Relaxed structures from a DFT study of Ag at the (11-24)[1-100] symmetric tilt grain boundary in hcp Ru

They can include metastable forms and reference structures, such as a clean host or a free molecule. Learned potentials proposed many of the starting structures, and made any amorphous part.

A periodic cell (AgRu119), relaxed in r2SCAN with the first 20 atoms held:
120
Lattice="4.6836 -6.8859 0 4.6836 6.8859 0 0 0 25.7668" pbc="T T T"
Ru 4.286 -2.728 0
Ru 2.739 0.715 0
Ru 7.423 0.715 0
Ru 4.286 4.158 0
Ru 5.076 -5.179 1.162
Ru 1.949 -1.736 1.162
Ru 6.634 -1.736 1.162
Ru 5.076 1.707 1.162
Ru 4.274 -0.718 1.78
Ru 2.751 2.725 1.78
Ru 7.434 2.725 1.78
Ru 4.275 6.168 1.78
Ru 4.274 -0.718 23.987
Ru 2.751 2.725 23.987
Ru 7.434 2.725 23.987
Ru 4.275 6.168 23.987
Ru 5.076 -5.179 24.605
Ru 1.949 -1.736 24.605
Ru 6.634 -1.736 24.605
Ru 5.076 1.707 24.605
Ru 5.043 -3.054 2.614
Ru 1.981 0.387 2.616
Ru 6.664 0.388 2.613
Ru 5.043 3.831 2.615
Ru 4.254 -5.437 3.554
Ru 2.77 -1.994 3.554
Ru 7.453 -1.997 3.555
Ru 4.255 1.448 3.555
Ru 5.072 -0.931 4.33
Ru 1.952 2.511 4.331
Ru 6.635 2.515 4.329
Ru 5.072 5.955 4.328
Ru 4.298 -3.318 5.181
Ru 2.725 0.125 5.183
Ru 7.408 0.126 5.18
Ru 4.299 3.569 5.181
Ru 5.079 -5.691 6.001
Ru 1.945 -2.251 6.005
Ru 6.629 -2.247 6
Ru 5.077 1.19 6.005
Ru 4.289 -1.199 6.867
Ru 2.731 2.242 6.865
Ru 7.421 2.243 6.862
Ru 4.288 5.685 6.864
Ru 5.065 -3.573 7.684
Ru 1.957 -0.134 7.685
Ru 6.638 -0.131 7.675
Ru 5.066 3.311 7.683
Ru 4.299 -5.957 8.533
Ru 2.732 -2.512 8.54
Ru 7.414 -2.515 8.53
Ru 4.288 0.931 8.529
Ru 5.105 -1.443 9.323
Ru 1.911 2.007 9.327
Ru 6.605 1.996 9.311
Ru 5.108 5.435 9.31
Ru 7.406 -0.38 10.198
Ru 4.319 -3.841 10.257
Ru 2.692 -0.387 10.253
Ru 4.316 3.045 10.258
Ru 6.625 -2.772 11.041
Ru 5.073 0.714 11.024
Ru 5.081 -6.18 11.099
Ru 1.92 -2.723 11.102
Ru 4.251 -1.741 11.719
Ru 2.738 1.721 11.723
Ru 7.411 1.754 11.717
Ru 4.308 5.168 11.72
Ru 5.093 -4.173 12.884
Ru 1.933 -0.72 12.885
Ag 6.629 -0.693 12.884
Ru 5.08 2.698 12.884
Ru 4.252 -1.739 14.048
Ru 2.741 1.721 14.043
Ru 7.413 1.754 14.05
Ru 4.31 5.169 14.047
Ru 5.081 -6.179 14.669
Ru 6.628 -2.771 14.728
Ru 1.923 -2.723 14.666
Ru 5.073 0.714 14.745
Ru 4.32 -3.84 15.51
Ru 2.694 -0.386 15.515
Ru 4.317 3.046 15.509
Ru 7.408 -0.38 15.57
Ru 5.107 -1.443 16.445
Ru 1.913 2.009 16.438
Ru 6.607 1.996 16.455
Ru 5.109 5.436 16.458
Ru 4.301 -5.957 17.235
Ru 2.733 -2.512 17.228
Ru 7.415 -2.515 17.238
Ru 4.29 0.931 17.239
Ru 5.065 -3.572 18.081
Ru 1.959 -0.133 18.083
Ru 6.64 -0.131 18.092
Ru 5.066 3.312 18.082
Ru 4.291 -1.2 18.9
Ru 2.732 2.242 18.902
Ru 7.421 2.243 18.905
Ru 4.29 5.685 18.904
Ru 5.081 -5.69 19.766
Ru 1.947 -2.25 19.763
Ru 6.631 -2.246 19.768
Ru 5.078 1.191 19.763
Ru 4.301 -3.319 20.588
Ru 2.725 0.125 20.585
Ru 7.408 0.126 20.587
Ru 4.302 3.568 20.587
Ru 5.074 -0.931 21.437
Ru 1.953 2.511 21.436
Ru 6.636 2.515 21.438
Ru 5.073 5.955 21.439
Ru 4.255 -5.438 22.212
Ru 2.771 -1.994 22.213
Ru 7.454 -1.997 22.213
Ru 4.256 1.447 22.211
Ru 5.045 -3.055 23.153
Ru 1.982 0.387 23.151
Ru 6.665 0.388 23.154
Ru 5.045 3.831 23.152

A periodic cell (AgRu119), relaxed in r2SCAN with the first 20 atoms held:
120
Lattice="4.6836 -6.8859 0 4.6836 6.8859 0 0 0 25.7668" pbc="T T T"
Ru 4.286 -2.728 0
Ru 2.739 0.715 0
Ru 7.423 0.715 0
Ru 4.286 4.158 0
Ru 5.076 -5.179 1.162
Ru 1.949 -1.736 1.162
Ru 6.634 -1.736 1.162
Ru 5.076 1.707 1.162
Ru 4.274 -0.718 1.78
Ru 2.751 2.725 1.78
Ru 7.434 2.725 1.78
Ru 4.275 6.168 1.78
Ru 4.274 -0.718 23.987
Ru 2.751 2.725 23.987
Ru 7.434 2.725 23.987
Ru 4.275 6.168 23.987
Ru 5.076 -5.179 24.605
Ru 1.949 -1.736 24.605
Ru 6.634 -1.736 24.605
Ru 5.076 1.707 24.605
Ru 5.047 -3.055 2.617
Ru 1.986 0.389 2.616
Ru 6.669 0.391 2.611
Ru 5.046 3.833 2.614
Ru 4.261 -5.433 3.552
Ru 2.778 -1.993 3.552
Ru 7.461 -1.996 3.555
Ru 4.264 1.45 3.553
Ru 5.084 -0.938 4.338
Ru 1.961 2.51 4.333
Ru 6.646 2.507 4.338
Ru 5.083 5.955 4.329
Ru 4.313 -3.318 5.186
Ru 2.738 0.126 5.183
Ru 7.423 0.124 5.183
Ru 4.314 3.567 5.183
Ru 5.091 -5.696 6.005
Ru 1.96 -2.249 5.997
Ru 6.645 -2.249 6.006
Ru 5.095 1.191 6.003
Ru 4.307 -1.194 6.862
Ru 2.75 2.248 6.862
Ru 7.437 2.243 6.865
Ru 4.312 5.689 6.855
Ru 5.094 -3.568 7.698
Ru 1.976 -0.121 7.693
Ru 6.664 -0.133 7.69
Ru 5.09 3.309 7.693
Ru 4.323 -5.955 8.546
Ru 2.754 -2.519 8.522
Ru 7.433 -2.5 8.504
Ru 4.314 0.942 8.531
Ru 5.126 -1.432 9.293
Ru 1.95 1.975 9.333
Ru 6.635 2.002 9.319
Ru 5.128 5.426 9.299
Ru 2.708 -0.416 10.217
Ru 7.435 -0.375 10.211
Ru 4.315 -3.829 10.257
Ru 4.375 3.034 10.266
Ru 5.132 -6.141 11.111
Ru 1.946 -2.75 11.087
Ru 5.136 0.69 11.095
Ag 6.672 -2.801 11.239
Ru 4.27 -1.685 11.728
Ru 2.835 1.599 11.722
Ru 7.441 1.712 11.717
Ru 4.373 5.247 11.732
Ru 1.957 -0.743 12.841
Ru 5.092 2.719 12.885
Ru 5.008 -4.191 12.98
Ru 6.614 -0.654 12.965
Ru 2.678 1.753 14.034
Ru 4.236 5.162 14.049
Ru 4.269 -1.726 14.053
Ru 7.394 1.734 14.055
Ru 5.062 -6.189 14.698
Ru 1.914 -2.735 14.674
Ru 6.592 -2.729 14.698
Ru 5.056 0.71 14.684
Ru 4.286 -3.843 15.541
Ru 2.679 -0.389 15.491
Ru 7.354 -0.392 15.53
Ru 4.289 3.042 15.508
Ru 5.086 5.43 16.443
Ru 5.084 -1.448 16.458
Ru 1.892 1.995 16.456
Ru 6.569 1.995 16.452
Ru 4.273 -5.965 17.234
Ru 2.703 -2.513 17.228
Ru 7.393 -2.516 17.232
Ru 4.266 0.923 17.228
Ru 5.046 -3.573 18.085
Ru 1.938 -0.128 18.081
Ru 6.621 -0.129 18.086
Ru 5.043 3.313 18.08
Ru 4.269 -1.201 18.902
Ru 2.719 2.243 18.901
Ru 7.402 2.242 18.899
Ru 4.272 5.684 18.9
Ru 5.064 -5.693 19.765
Ru 1.931 -2.249 19.765
Ru 6.616 -2.248 19.768
Ru 5.063 1.197 19.765
Ru 4.288 -3.32 20.585
Ru 2.711 0.123 20.584
Ru 7.396 0.124 20.586
Ru 4.288 3.565 20.584
Ru 5.063 -0.932 21.437
Ru 1.944 2.511 21.437
Ru 6.626 2.509 21.435
Ru 5.063 5.954 21.436
Ru 4.248 -5.44 22.212
Ru 2.762 -1.998 22.211
Ru 7.447 -1.998 22.212
Ru 4.247 1.444 22.211
Ru 5.041 -3.054 23.153
Ru 1.978 0.388 23.153
Ru 6.661 0.388 23.153
Ru 5.04 3.832 23.153

A periodic cell (AgRu119), relaxed in r2SCAN with the first 20 atoms held:
120
Lattice="4.6836 -6.8859 0 4.6836 6.8859 0 0 0 25.7668" pbc="T T T"
Ru 4.286 -2.728 0
Ru 2.739 0.715 0
Ru 7.423 0.715 0
Ru 4.286 4.158 0
Ru 5.076 -5.179 1.162
Ru 1.949 -1.736 1.162
Ru 6.634 -1.736 1.162
Ru 5.076 1.707 1.162
Ru 4.274 -0.718 1.78
Ru 2.751 2.725 1.78
Ru 7.434 2.725 1.78
Ru 4.275 6.168 1.78
Ru 4.274 -0.718 23.987
Ru 2.751 2.725 23.987
Ru 7.434 2.725 23.987
Ru 4.275 6.168 23.987
Ru 5.076 -5.179 24.605
Ru 1.949 -1.736 24.605
Ru 6.634 -1.736 24.605
Ru 5.076 1.707 24.605
Ru 5.044 -3.053 2.613
Ru 1.98 0.391 2.618
Ru 6.666 0.386 2.617
Ru 5.043 3.83 2.622
Ru 4.259 -5.437 3.557
Ru 2.771 -1.989 3.555
Ru 7.453 -1.986 3.559
Ru 4.253 1.454 3.558
Ru 5.077 -0.926 4.322
Ru 1.955 2.515 4.338
Ru 6.637 2.515 4.337
Ru 5.074 5.955 4.328
Ru 4.3 -3.309 5.18
Ru 2.715 0.126 5.18
Ru 7.415 0.13 5.176
Ru 4.299 3.576 5.192
Ru 5.081 -5.671 6.021
Ru 1.943 -2.247 6.008
Ru 6.63 -2.239 6.016
Ru 5.079 1.196 6.018
Ru 4.273 -1.168 6.803
Ru 2.728 2.257 6.867
Ru 7.434 2.259 6.87
Ru 4.296 5.7 6.87
Ru 6.672 -0.086 7.645
Ru 5.066 -3.604 7.662
Ru 1.97 -0.126 7.706
Ru 5.071 3.339 7.711
Ru 2.708 -2.533 8.543
Ru 7.45 -2.528 8.542
Ru 4.28 0.999 8.514
Ru 4.291 -5.954 8.561
Ag 5.107 -1.427 9.309
Ru 1.912 2 9.327
Ru 6.591 1.975 9.326
Ru 5.114 5.446 9.335
Ru 4.32 -3.847 10.312
Ru 2.684 -0.376 10.3
Ru 7.439 -0.378 10.298
Ru 4.339 3.056 10.279
Ru 5.096 -6.176 11.104
Ru 1.939 -2.72 11.111
Ru 6.644 -2.757 11.164
Ru 5.101 0.723 11.162
Ru 2.746 1.749 11.736
Ru 7.412 1.754 11.734
Ru 4.304 5.171 11.743
Ru 4.318 -1.687 11.759
Ru 5.08 -4.178 12.915
Ru 1.937 -0.719 12.916
Ru 6.641 -0.715 12.909
Ru 5.085 2.72 12.885
Ru 4.262 -1.741 14.055
Ru 2.73 1.717 14.059
Ru 7.419 1.72 14.059
Ru 4.284 5.164 14.065
Ru 5.089 -6.186 14.679
Ru 1.928 -2.742 14.672
Ru 6.614 -2.738 14.669
Ru 5.086 0.697 14.669
Ru 4.32 -3.849 15.518
Ru 2.698 -0.404 15.516
Ru 7.378 -0.405 15.515
Ru 4.315 3.038 15.51
Ru 5.109 -1.459 16.449
Ru 1.91 1.984 16.454
Ru 6.593 1.983 16.451
Ru 5.108 5.426 16.457
Ru 4.291 -5.967 17.23
Ru 2.726 -2.523 17.23
Ru 7.411 -2.523 17.229
Ru 4.291 0.919 17.227
Ru 5.064 -3.579 18.082
Ru 1.956 -0.136 18.083
Ru 6.639 -0.135 18.083
Ru 5.062 3.307 18.081
Ru 4.286 -1.207 18.898
Ru 2.734 2.236 18.899
Ru 7.417 2.236 18.899
Ru 4.286 5.679 18.901
Ru 5.076 -5.696 19.765
Ru 1.945 -2.254 19.765
Ru 6.629 -2.253 19.765
Ru 5.076 1.189 19.764
Ru 4.299 -3.325 20.584
Ru 2.723 0.118 20.583
Ru 7.406 0.119 20.585
Ru 4.3 3.561 20.583
Ru 5.071 -0.937 21.435
Ru 1.952 2.506 21.435
Ru 6.635 2.507 21.435
Ru 5.072 5.949 21.436
Ru 4.254 -5.444 22.211
Ru 2.77 -2.001 22.211
Ru 7.453 -2.001 22.211
Ru 4.254 1.442 22.211
Ru 5.044 -3.055 23.153
Ru 1.981 0.388 23.153
Ru 6.664 0.387 23.153
Ru 5.044 3.83 23.153

A periodic cell (AgRu119), relaxed in r2SCAN with the first 20 atoms held:
120
Lattice="4.6836 -6.8859 0 4.6836 6.8859 0 0 0 25.7668" pbc="T T T"
Ru 4.286 -2.728 0
Ru 2.739 0.715 0
Ru 7.423 0.715 0
Ru 4.286 4.158 0
Ru 5.076 -5.179 1.162
Ru 1.949 -1.736 1.162
Ru 6.634 -1.736 1.162
Ru 5.076 1.707 1.162
Ru 4.274 -0.718 1.78
Ru 2.751 2.725 1.78
Ru 7.434 2.725 1.78
Ru 4.275 6.168 1.78
Ru 4.274 -0.718 23.987
Ru 2.751 2.725 23.987
Ru 7.434 2.725 23.987
Ru 4.275 6.168 23.987
Ru 5.076 -5.179 24.605
Ru 1.949 -1.736 24.605
Ru 6.634 -1.736 24.605
Ru 5.076 1.707 24.605
Ru 5.044 -3.052 2.614
Ru 1.983 0.39 2.613
Ru 6.666 0.391 2.612
Ru 5.044 3.834 2.614
Ru 4.255 -5.433 3.551
Ru 2.771 -1.993 3.555
Ru 7.456 -1.988 3.554
Ru 4.259 1.45 3.556
Ru 5.077 -0.927 4.326
Ru 1.956 2.516 4.328
Ru 6.636 2.517 4.328
Ru 5.075 5.961 4.328
Ru 4.302 -3.312 5.183
Ru 2.729 0.131 5.178
Ru 7.412 0.124 5.188
Ru 4.302 3.571 5.187
Ru 5.083 -5.682 6.001
Ru 1.955 -2.241 6.003
Ru 6.631 -2.244 6.003
Ru 5.082 1.203 6.005
Ru 4.293 -1.19 6.864
Ru 7.427 2.249 6.856
Ru 2.741 2.251 6.851
Ru 4.295 5.696 6.865
Ru 5.061 -3.564 7.676
Ru 1.964 -0.121 7.68
Ru 6.649 -0.119 7.687
Ru 5.079 3.322 7.669
Ru 4.298 -5.954 8.544
Ru 7.422 -2.512 8.543
Ru 4.296 0.937 8.55
Ru 2.742 -2.5 8.553
Ru 5.109 -1.434 9.312
Ru 1.914 2.011 9.272
Ru 6.608 2.012 9.311
Ru 5.122 5.447 9.324
Ru 2.711 -0.431 10.208
Ru 4.363 3.103 10.182
Ru 4.349 -3.826 10.277
Ru 7.405 -0.345 10.265
Ru 6.6 -2.657 11.049
Ru 5.039 -6.205 11.075
Ru 1.927 -2.721 11.116
Ru 5.141 0.712 11.082
Ru 4.294 -1.69 11.712
Ag 2.738 1.754 11.721
Ru 7.422 1.763 11.726
Ru 4.272 5.152 11.715
Ru 5.077 -4.161 12.94
Ru 1.937 -0.718 12.929
Ru 6.638 -0.724 12.899
Ru 5.092 2.742 12.927
Ru 4.274 -1.721 14.047
Ru 4.289 5.159 14.049
Ru 2.707 1.729 14.149
Ru 7.423 1.727 14.052
Ru 5.084 -6.188 14.677
Ru 1.932 -2.74 14.68
Ru 6.607 -2.734 14.673
Ru 5.084 0.709 14.655
Ru 4.313 -3.841 15.528
Ru 2.691 -0.409 15.526
Ru 7.382 -0.402 15.512
Ru 4.329 3.044 15.528
Ru 5.103 -1.46 16.447
Ru 1.902 1.976 16.473
Ru 6.594 1.981 16.452
Ru 5.103 5.429 16.455
Ru 4.285 -5.968 17.236
Ru 2.724 -2.526 17.237
Ru 7.408 -2.523 17.232
Ru 4.295 0.918 17.231
Ru 5.059 -3.579 18.081
Ru 1.953 -0.138 18.089
Ru 6.634 -0.139 18.08
Ru 5.062 3.306 18.081
Ru 4.284 -1.202 18.903
Ru 2.733 2.235 18.906
Ru 7.413 2.235 18.903
Ru 4.284 5.68 18.903
Ru 5.076 -5.694 19.769
Ru 1.943 -2.254 19.77
Ru 6.627 -2.254 19.767
Ru 5.076 1.19 19.768
Ru 4.298 -3.325 20.585
Ru 2.721 0.118 20.588
Ru 7.404 0.119 20.585
Ru 4.298 3.562 20.586
Ru 5.07 -0.938 21.436
Ru 1.951 2.507 21.437
Ru 6.635 2.505 21.436
Ru 5.07 5.949 21.436
Ru 4.253 -5.444 22.211
Ru 2.768 -2.001 22.214
Ru 7.452 -2.001 22.213
Ru 4.253 1.442 22.212
Ru 5.044 -3.055 23.155
Ru 1.98 0.387 23.154
Ru 6.664 0.386 23.152
Ru 5.044 3.83 23.154

A periodic cell (AgRu119), relaxed in r2SCAN with the first 20 atoms held:
120
Lattice="4.6836 -6.8859 0 4.6836 6.8859 0 0 0 25.7668" pbc="T T T"
Ru 4.286 -2.728 0
Ru 2.739 0.715 0
Ru 7.423 0.715 0
Ru 4.286 4.158 0
Ru 5.076 -5.179 1.162
Ru 1.949 -1.736 1.162
Ru 6.634 -1.736 1.162
Ru 5.076 1.707 1.162
Ru 4.274 -0.718 1.78
Ru 2.751 2.725 1.78
Ru 7.434 2.725 1.78
Ru 4.275 6.168 1.78
Ru 4.274 -0.718 23.987
Ru 2.751 2.725 23.987
Ru 7.434 2.725 23.987
Ru 4.275 6.168 23.987
Ru 5.076 -5.179 24.605
Ru 1.949 -1.736 24.605
Ru 6.634 -1.736 24.605
Ru 5.076 1.707 24.605
Ru 5.043 -3.052 2.612
Ru 1.98 0.39 2.613
Ru 6.667 0.389 2.614
Ru 5.043 3.834 2.611
Ru 4.257 -5.44 3.56
Ru 2.768 -1.999 3.56
Ru 7.455 -1.998 3.556
Ru 4.253 1.445 3.557
Ru 5.074 -0.936 4.331
Ru 1.956 2.508 4.335
Ru 6.635 2.508 4.333
Ru 5.07 5.953 4.335
Ru 4.299 -3.322 5.187
Ru 2.725 0.118 5.181
Ru 7.408 0.119 5.179
Ru 4.3 3.564 5.191
Ru 5.083 -5.696 6.001
Ru 1.943 -2.248 6.005
Ru 6.632 -2.249 6.003
Ru 5.072 1.197 6.001
Ru 4.286 -1.201 6.866
Ru 2.738 2.249 6.886
Ru 7.421 2.242 6.869
Ru 4.29 5.687 6.877
Ru 6.624 -0.111 7.641
Ru 5.074 -3.571 7.687
Ru 1.965 -0.127 7.688
Ru 5.059 3.311 7.69
Ru 4.318 -5.936 8.503
Ru 7.41 -2.54 8.54
Ru 2.742 -2.503 8.555
Ru 4.305 0.917 8.554
Ru 5.074 -1.482 9.31
Ru 1.912 1.982 9.336
Ru 6.594 2.029 9.303
Ru 5.141 5.413 9.326
Ag 7.392 -0.384 10.227
Ru 4.335 -3.852 10.271
Ru 2.698 -0.401 10.27
Ru 4.327 3.037 10.255
Ru 5.125 -6.172 11.133
Ru 1.935 -2.728 11.126
Ru 6.644 -2.77 11.215
Ru 5.057 0.702 11.154
Ru 4.292 -1.724 11.725
Ru 2.747 1.709 11.726
Ru 7.402 1.781 11.739
Ru 4.292 5.116 11.747
Ru 5.079 -4.161 12.895
Ru 1.947 -0.722 12.901
Ru 6.618 -0.717 12.947
Ru 5.082 2.739 12.882
Ru 7.41 1.732 14.045
Ru 4.285 -1.71 14.056
Ru 2.727 1.734 14.056
Ru 4.28 5.186 14.063
Ru 5.087 -6.174 14.668
Ru 1.929 -2.729 14.679
Ru 6.611 -2.73 14.675
Ru 5.08 0.717 14.67
Ru 4.314 -3.838 15.509
Ru 2.698 -0.391 15.512
Ru 7.384 -0.39 15.53
Ru 4.318 3.053 15.51
Ru 6.593 1.992 16.447
Ru 5.103 -1.45 16.452
Ru 1.908 1.994 16.454
Ru 5.107 5.438 16.454
Ru 4.291 -5.957 17.226
Ru 2.726 -2.516 17.23
Ru 7.409 -2.517 17.229
Ru 4.289 0.929 17.227
Ru 5.06 -3.57 18.078
Ru 1.956 -0.128 18.081
Ru 6.638 -0.131 18.08
Ru 5.062 3.317 18.079
Ru 4.286 -1.198 18.9
Ru 2.732 2.244 18.9
Ru 7.415 2.244 18.899
Ru 4.285 5.687 18.9
Ru 5.076 -5.69 19.764
Ru 1.945 -2.247 19.764
Ru 6.628 -2.248 19.765
Ru 5.075 1.197 19.765
Ru 4.3 -3.319 20.583
Ru 2.722 0.124 20.583
Ru 7.405 0.125 20.582
Ru 4.299 3.567 20.583
Ru 5.071 -0.933 21.434
Ru 1.951 2.511 21.434
Ru 6.635 2.51 21.434
Ru 5.071 5.953 21.435
Ru 4.254 -5.44 22.211
Ru 2.769 -1.997 22.21
Ru 7.453 -1.997 22.211
Ru 4.254 1.445 22.211
Ru 5.044 -3.054 23.152
Ru 1.98 0.389 23.153
Ru 6.664 0.389 23.153
Ru 5.043 3.831 23.152

A slab (AgRu119, net moment 6 μB), relaxed in r2SCAN with the first 20 atoms held:
120
Lattice="4.6836 -6.8859 0 4.6836 6.8859 0 0 0 37.31" pbc="T T F"
Ru 4.282 -0.715 16.455
Ru 2.748 2.728 16.455
Ru 7.431 2.728 16.455
Ru 4.282 6.171 16.455
Ru 5.079 -5.176 17.073
Ru 1.951 -1.733 17.073
Ru 6.635 -1.733 17.073
Ru 5.079 1.71 17.073
Ru 4.288 -2.728 18.237
Ru 2.741 0.715 18.237
Ru 7.425 0.715 18.237
Ru 4.289 4.158 18.237
Ru 5.077 -5.18 19.399
Ru 1.953 -1.737 19.399
Ru 6.638 -1.737 19.399
Ru 5.076 1.706 19.399
Ru 4.279 -0.718 20.015
Ru 2.751 2.725 20.015
Ru 7.434 2.725 20.015
Ru 4.279 6.168 20.015
Ru 4.288 -1.723 6.493
Ru 2.744 1.719 6.493
Ru 7.428 1.719 6.493
Ru 4.288 5.163 6.493
Ru 5.06 -6.206 7.266
Ru 1.971 -2.763 7.266
Ru 6.654 -2.763 7.266
Ru 5.06 0.68 7.266
Ru 4.314 -3.808 7.983
Ru 2.716 -0.365 7.982
Ru 7.399 -0.365 7.982
Ru 4.314 3.078 7.983
Ru 5.087 -1.439 8.863
Ru 1.944 2.004 8.863
Ru 6.628 2.004 8.863
Ru 5.087 5.447 8.863
Ru 4.294 -5.951 9.701
Ru 2.736 -2.508 9.701
Ru 7.42 -2.508 9.701
Ru 4.294 0.935 9.701
Ru 5.073 -3.574 10.542
Ru 1.957 -0.131 10.541
Ru 6.641 -0.131 10.542
Ru 5.073 3.312 10.542
Ru 4.296 -1.192 11.364
Ru 2.735 2.251 11.365
Ru 7.419 2.251 11.365
Ru 4.295 5.694 11.364
Ru 5.087 -5.692 12.215
Ru 1.944 -2.248 12.215
Ru 6.628 -2.248 12.215
Ru 5.087 1.194 12.215
Ru 4.302 -3.312 13.053
Ru 2.729 0.131 13.053
Ru 7.412 0.131 13.053
Ru 4.302 3.574 13.053
Ru 5.075 -0.923 13.898
Ru 1.955 2.52 13.898
Ru 6.639 2.52 13.898
Ru 5.075 5.963 13.898
Ru 4.259 -5.43 14.676
Ru 2.771 -1.987 14.677
Ru 7.455 -1.987 14.677
Ru 4.259 1.457 14.677
Ru 5.048 -3.057 15.612
Ru 1.982 0.387 15.612
Ru 6.666 0.386 15.612
Ru 5.048 3.83 15.612
Ru 5.047 -3.056 20.857
Ru 1.984 0.385 20.858
Ru 6.667 0.388 20.855
Ru 5.046 3.831 20.856
Ru 4.259 -5.436 21.795
Ru 2.773 -1.99 21.792
Ru 7.455 -1.993 21.795
Ru 4.261 1.451 21.797
Ru 5.076 -0.931 22.577
Ru 1.956 2.513 22.578
Ru 6.639 2.516 22.574
Ru 5.076 5.956 22.572
Ru 4.303 -3.316 23.422
Ru 2.728 0.129 23.425
Ru 7.409 0.129 23.426
Ru 4.304 3.571 23.421
Ru 5.084 -5.682 24.243
Ru 1.947 -2.244 24.244
Ru 6.629 -2.237 24.243
Ru 5.087 1.197 24.249
Ru 4.3 -1.197 25.114
Ru 2.736 2.25 25.111
Ru 7.42 2.246 25.108
Ru 4.293 5.688 25.103
Ru 5.078 -3.587 25.937
Ru 1.954 -0.131 25.93
Ru 6.638 -0.135 25.947
Ru 5.079 3.303 25.931
Ru 4.296 -5.964 26.771
Ru 2.727 -2.507 26.765
Ru 7.414 -2.506 26.776
Ru 4.3 0.927 26.763
Ru 5.084 -1.44 27.613
Ru 1.952 2.02 27.619
Ru 6.634 1.994 27.609
Ru 5.086 5.442 27.586
Ru 4.287 -3.84 28.428
Ru 2.739 -0.369 28.444
Ru 4.287 3.053 28.443
Ru 7.412 -0.361 28.48
Ru 5.058 -6.189 29.309
Ru 6.667 -2.769 29.304
Ru 1.959 -2.73 29.311
Ru 5.063 0.702 29.281
Ru 4.254 -1.768 30.039
Ru 7.4 1.816 30.045
Ru 4.366 5.167 29.997
Ru 2.73 1.745 30.07
Ru 5.086 -4.099 30.789
Ru 1.964 -0.647 30.818
Ru 5.095 2.762 30.805
Ag 6.614 -0.677 31.163

A slab (AgRu119, net moment 4.4 μB), relaxed in r2SCAN with the first 20 atoms held:
120
Lattice="4.6836 -6.8859 0 4.6836 6.8859 0 0 0 37.31" pbc="T T F"
Ru 4.282 -0.715 16.455
Ru 2.748 2.728 16.455
Ru 7.431 2.728 16.455
Ru 4.282 6.171 16.455
Ru 5.079 -5.176 17.073
Ru 1.951 -1.733 17.073
Ru 6.635 -1.733 17.073
Ru 5.079 1.71 17.073
Ru 4.288 -2.728 18.237
Ru 2.741 0.715 18.237
Ru 7.425 0.715 18.237
Ru 4.289 4.158 18.237
Ru 5.077 -5.18 19.399
Ru 1.953 -1.737 19.399
Ru 6.638 -1.737 19.399
Ru 5.076 1.706 19.399
Ru 4.279 -0.718 20.015
Ru 2.751 2.725 20.015
Ru 7.434 2.725 20.015
Ru 4.279 6.168 20.015
Ag 6.603 -0.716 5.355
Ru 4.254 -1.737 6.498
Ru 2.749 1.714 6.48
Ru 7.42 1.756 6.484
Ru 4.325 5.158 6.481
Ru 1.961 -2.751 7.249
Ru 5.054 0.697 7.25
Ru 5.06 -6.209 7.265
Ru 6.658 -2.778 7.254
Ru 4.332 -3.803 7.985
Ru 2.712 -0.364 7.979
Ru 7.425 -0.347 8.015
Ru 4.304 3.079 7.991
Ru 5.086 -1.443 8.855
Ru 1.946 2.011 8.854
Ru 6.625 2.002 8.858
Ru 5.091 5.451 8.87
Ru 4.299 -5.951 9.703
Ru 2.74 -2.512 9.697
Ru 7.415 -2.501 9.705
Ru 4.288 0.933 9.708
Ru 5.073 -3.573 10.54
Ru 1.958 -0.134 10.54
Ru 6.638 -0.133 10.541
Ru 5.074 3.307 10.538
Ru 4.297 -1.191 11.361
Ru 2.735 2.252 11.363
Ru 7.417 2.251 11.364
Ru 4.296 5.692 11.367
Ru 5.087 -5.691 12.216
Ru 1.944 -2.247 12.214
Ru 6.627 -2.248 12.216
Ru 5.087 1.195 12.213
Ru 4.302 -3.31 13.052
Ru 2.729 0.133 13.053
Ru 7.412 0.134 13.053
Ru 4.302 3.577 13.055
Ru 5.075 -0.922 13.898
Ru 1.955 2.52 13.897
Ru 6.638 2.522 13.899
Ru 5.075 5.963 13.897
Ru 4.259 -5.428 14.677
Ru 2.772 -1.986 14.678
Ru 7.454 -1.986 14.677
Ru 4.26 1.457 14.677
Ru 5.048 -3.057 15.611
Ru 1.982 0.386 15.611
Ru 6.665 0.386 15.611
Ru 5.048 3.829 15.611
Ru 5.047 -3.056 20.857
Ru 1.984 0.386 20.858
Ru 6.667 0.388 20.855
Ru 5.046 3.831 20.856
Ru 4.258 -5.437 21.796
Ru 2.772 -1.99 21.793
Ru 7.455 -1.992 21.796
Ru 4.262 1.451 21.798
Ru 5.075 -0.931 22.578
Ru 1.956 2.513 22.578
Ru 6.639 2.515 22.575
Ru 5.076 5.956 22.573
Ru 4.303 -3.316 23.421
Ru 2.727 0.13 23.425
Ru 7.408 0.127 23.427
Ru 4.303 3.569 23.424
Ru 5.083 -5.682 24.245
Ru 1.947 -2.244 24.245
Ru 6.628 -2.237 24.247
Ru 5.085 1.195 24.252
Ru 4.298 -1.2 25.114
Ru 2.733 2.25 25.112
Ru 7.421 2.248 25.107
Ru 4.292 5.69 25.105
Ru 5.076 -3.587 25.937
Ru 1.953 -0.127 25.931
Ru 5.08 3.305 25.926
Ru 6.638 -0.132 25.95
Ru 4.291 -5.963 26.77
Ru 2.723 -2.502 26.768
Ru 7.417 -2.506 26.777
Ru 4.304 0.926 26.768
Ru 5.085 -1.443 27.614
Ru 1.951 2.021 27.621
Ru 6.633 1.992 27.606
Ru 5.086 5.437 27.588
Ru 4.276 -3.847 28.431
Ru 2.741 -0.371 28.442
Ru 4.288 3.049 28.433
Ru 7.39 -0.37 28.515
Ru 5.048 -6.193 29.302
Ru 1.96 -2.73 29.321
Ru 6.661 -2.748 29.299
Ru 5.084 0.689 29.274
Ru 4.271 -1.761 30.032
Ru 7.382 1.796 30.035
Ru 4.35 5.172 29.98
Ru 2.739 1.762 30.083
Ru 5.1 -4.109 30.782
Ru 1.963 -0.635 30.808
Ru 5.075 2.751 30.788
